compound & symmetry & case & theory & Mn²⁺ emission energy (r2SCAN+U) [eV] \\
\hline
alpha-ZnP2O6 & C2/c & - & r2SCAN+U, scaled to measurement & 1.96 \\
Zn$_3$Se$_2$S & Cc & - & r2SCAN+U, scaled to measurement & 2.23 \\
TlMgBr$_3$ & Cmcm & - & r2SCAN+U, scaled to measurement & 2.13 \\
ZnGeTeO$_6$ & P312 & - & r2SCAN+U, scaled to measurement & 2.04 \\
cubic double perovskite barium magnesium tungstate & - & - & r2SCAN+U, scaled to measurement & 1.66 \\
Mg2ZnSe2S & Cmc21 & - & r2SCAN+U, scaled to measurement & 2.29 \\
Zn$_4$SeS$_3$ & P$\bar{4}$3m & - & r2SCAN+U, scaled to measurement & 2.18 \\
monticellite (calcium magnesium orthosilicate) & Pnma & ion: Mn2+, site: Ca & r2SCAN+U, scaled to measurement & 2.233 \\
Na$_2$Zn$_2$Si$_2$O$_7$ & Ama2 & - & r2SCAN+U, scaled to measurement & 2.37 \\
Ca$_3$In$_2$Cl$_8$ & C2/m & - & r2SCAN+U, scaled to measurement & 1.95 \\
AgCd$_2$GaS$_4$ & Pmn2$_1$ & - & r2SCAN+U, scaled to measurement & 2.28 \\
Mg4ZnO5 & I4/m & - & r2SCAN+U, scaled to measurement & 1.69 \\